PBE0-D3(BJ) on r2SCAN+rVV10 geometries run on La2Si2O7 with an amorphous structure, one N2 molecule, at one cell's bottleneck, in a ring of 4 La, 1 Si and 5 O atoms, centred 0.95 Å from the nearest atom of the undisturbed glass, closest contact N to O 2.40 Å (remark: not checked against measurements; a learned potential made the glass; bonds of the glass change; a lower path may be missing) finished: activation energy for permeation, from the gas phase to the top of the easiest path through the glass = 2.51 eV, ETS − E_min for diffusion (TS: highest point of the easiest path through the glass, min: lowest-energy site) = 1.95 eV
TASK on r2SCAN geometries run on wurtzite-phase CdS (P6_3mc) with an Br concentration of 2.8×10²⁰ cm⁻³ (1.39% of the S sites), periodic array of neutral dopants, at the undoped r2SCAN+rVV10 lattice, no spin-orbit coupling (remark: not checked against measurements) finished: Fermi energy measured from the bottom of the conduction band = 0.568 eV
ωB97M-V/SMD//B3LYP-D4 with 12 explicit outer waters run on [Bi(NO3)2(H2O)4]⁺(aq), dodecahedral, singlet, ligand bound by 4 O; ligand, in any protonation state: nitrate (remark: a structure keeps a stray imaginary mode) finished: total charge on the outer waters from IAO population analysis = 0.50 e
optB86b-vdW run on bilayer of BiTeBr (Te-Bi-Br from the bottom) in AbC BcA stacking, sites lettered from the bottom, anions in capitals (remark: not checked against measurements) finished: Ev vs. top-surface vacuum level = -6.627 eV, CB edge position vs. top vacuum level = -5.615 eV
r2SCAN run on rearranged form of amorphous HfO2 with F, then modified (O replaced by 2 F: 3.3 per nm²), recoil ejection of HfF5 from the surface, kick along the outward normal to the group HfF5 as a whole with ligands that it shared with its neighbours, which has 1 Hf-O, 1 Hf-F and 4 F-Hf bonds to the surface and whose Hf lies 2.21 Å below the highest atom, 1.19 nm² cell at 0 K (remark: a learned potential made the glass) finished: Hf–O bond length to the surface before the recoil = 2.10 Å, Hf–F bond length to the surface before the recoil = 2.20 Å, mean F-Hf bond length between it and the substrate before the kick = 2.09 Å, average intra-group Hf-F bond length before the kick = 2.06 Å, Σq_Bader of the group before the kick = -0.77 e, pre-recoil Bader charge QB of the Hf that receives the kick = 2.80 e
r2SCAN+rVV10 run on parallel-plate capacitor of wurtzite-type AlN(0001) with both Pt(111) plates grounded, 8 cation planes thick, fcc Pt strained to fit the film, abrupt single-domain model, with 1/3 N removed for each outermost cation at its top interface, polarized toward the top interface, planes counted from the interface that the polarization points away from (remark: not checked against measurements; an electrode reconstructed) finished: layer-resolved out-of-plane cation–anion polar shift (cation layer 1) = 0.48 Å, layer-resolved out-of-plane cation–anion polar shift (cation layer 2) = 0.55 Å, layer-resolved out-of-plane cation–anion polar shift (cation layer 3) = 0.56 Å, layer-resolved out-of-plane cation–anion polar shift (cation layer 4) = 0.56 Å, layer-resolved out-of-plane cation–anion polar shift (cation layer 5) = 0.56 Å, layer-resolved out-of-plane cation–anion polar shift (cation layer 6) = 0.56 Å
ωB97M-V/SMD//B3LYP-D4 run on transition state in the aqueous cleavage of the Zr-N bond of ZrF3-NH2 (a cluster model of the oxidised surface of a nitride of Zr) by acid hydrolysis with H3O⁺, 3 further explicit waters, etchant at 1 mol/L, hydrolysis; at this point: Zr-N breaks and H transfer finished: Zr–N(leaving group) Wiberg bond index = 0.13, q_IAO(central Zr) = 1.88 e, leaving N atom charge (IAO) = -0.85 e
rev-vdW-DF2 run on Ru(0001), with a quarter layer of O in hcp hollows (2×2), band of the antisymmetric deformation of CH3 bonded to Al (2 modes per cell) at the reacting site after the step AlMe3 → AlMe2* + Me*, 1.0 nm² cell (remark: not checked against measurements; the product may have lower forms) finished: IR intensity per cell from the dynamic dipole normal to the surface = 0.2 km/mol
TASK on r2SCAN geometries run on InGaZnO4:Ce (R3m, 11.1% substitution on the Zn site, [Ce] = 1.4×10²¹ cm⁻³), crystal with Ga and Zn in separate layers, periodic array of neutral dopants, at the undoped r2SCAN lattice, no spin-orbit coupling (remark: not checked against measurements) finished: impurity scattering potential for electrons (rms matrix element times cell volume) at q = 0.73 Å⁻¹ and 1.51 eV from the conduction band edge = 11 eV Å³
RPBE + harmonic transition-state theory on rescaled r2SCAN geometries and vibrations run on V2N [P-31m], O_i diffusion, in the slowest direction, along [001] (remark: not checked against measurements; one saddle of the network is mostly a move of host atoms, with an assumed prefactor) finished: base-10 logarithm of the diffusivity D (m²/s) at 100 °C = -39.4, base-10 logarithm of the diffusivity D (m²/s) at 400 °C = -24.7, base-10 logarithm of the diffusivity D (m²/s) at 800 °C = -17.9, apparent activation energy of the diffusion coefficient at 400 °C = 2.44 eV, log₁₀ of the diffusivity prefactor in m²/s at 400 °C = -6.5
r2SCAN run on θ-CuAl2 symmetric tilt grain boundary (112)[1-10] with substitutional Ag on Cu sites, 1.21 solute atoms per nm² (remark: may include another fault beside the boundary; a lower structure may exist) finished: smallest distance between an silver atom and any aluminum atom = 2.51 Å, smallest distance between an silver atom and any copper atom = 2.61 Å, normal expansion relative to the clean grain boundary = 0.06 Å
DD-PBE0 on HSE06 geometries run on α-Al2O3 [R-3c], F on O's site next to F on O's site, charge +1, spin 1/2, about C2 symmetry (remark: this charge is never the stable one) finished: total aluminum spin population = 0.50 electrons, total fluorine spin population = 0.25 electrons, total oxygen spin population = 0.24 electrons
r2SCAN run on Co interstitial in a-Al2SiO5, charge +2, mean over cells (remark: not checked against measurements; a learned potential made the glass) finished: migration barrier over 10 Å from the lowest-energy site = 2.38 eV
PBE0-D3(BJ)/SMD//B3LYP-D4 run on wet-etch reaction in which liquid water breaks the Si-Si bond of silicon modeled as a SiH2(SiH3)-SiH3 cluster, 2 further explicit waters, in pure water, direct path with no adduct (remark: this method missed its lab check; the change with temperature is unreliable) finished: log10(k_Eyring/s⁻¹) per bond at 80 °C in pure water = -10.1, log10(k_Eyring/s⁻¹) per bond at 160 °C in pure water = -7.3
r2SCAN on HSE06 geometries run on α-quartz SiO2 [P3221], substitutional Hf on the Si site neighboring an O self-interstitial, charge +2, spin 1, about C1 symmetry, nucleus: O with 1 O at 1.22 Å, part of the defect and with the most spin finished: quadrupolar coupling constant χ of oxygen-17 = -8.72 MHz, Voronoi spin population of the atom = 1.132 electrons
RPBE ΔSCF on r2SCAN+rVV10 geometries run on (111)-oriented TiN with one NH on every N site of the next growth layer, Al atom (in C2H6Al; bonded to 2 C, and to 2 N of the surface) of the adsorbed product of the step N-H* + AlMe3 → N-AlMe2* + CH4, coverage 1.08 per nm² (remark: its lab check passed, but had no case like this; an idealized termination; its calibration, in a metal, may not carry over; the product may have lower forms) finished: binding energy of the Al 2p3/2 photoemission line (zero at the Fermi level, calibrated using one measured line) = 73.02 eV